Simulation summary

Nb10C7 in C2/m / DFT (r2SCAN) / density: 7.60 g/cc / decomposition energy (negative if stable): 48 meV atom⁻¹ / cohesive energy (E_coh): 7.53 eV per atom / DOS at the Fermi level: 0.34 per eV per atom
HfTaCo5Ni in Immm / DFT (r2SCAN) / ΔHf: -0.13 eV per atom
Ra3Ge2Si2Se in Ima2 / r2SCAN+rVV10 / ΔHf: -0.93 eV per atom
GaTa52Se27 in I4 / r2SCAN+D4 / magnetic moment: 0.00 μB per atom